Calculated properties

Compound  Symmetry  Functional  Result
CuAu-I ordered InGaAs₂  No. 115  a calculation of effective masses (r²SCAN on HSE06's structure, without spin-orbit coupling)  VB1–VB2 splitting at the VBM 0.00 eV
Zn₃BeO₄  No. 121  a calculation of effective masses (r²SCAN on HSE06's structure, without spin-orbit coupling)  VB1–VB2 splitting at the VBM 0.00 eV
InAlTe₃  No. 9  a calculation of effective masses (r²SCAN on HSE06's structure, without spin-orbit coupling)  VB1–VB2 splitting at the VBM 0.63 eV
Sr₃P₂O₂S₆  No. 164  a calculation of effective masses (r²SCAN on HSE06's structure, without spin-orbit coupling)  VB1–VB2 splitting at the VBM 0.41 eV
SrTa₂Sb₂O₉  No. 139  a calculation of effective masses (r²SCAN on HSE06's structure, without spin-orbit coupling)  VB1–VB2 splitting at the VBM 0.06 eV
BaCaTi2O6  Amm2  r2SCAN  VB1–VB2 splitting at the VBM 0.80 eV; minimum splitting between the top two valence bands near the VBM 0.61 eV; energy separation between the VBM and the opposite-spin valence band edge 0.00 eV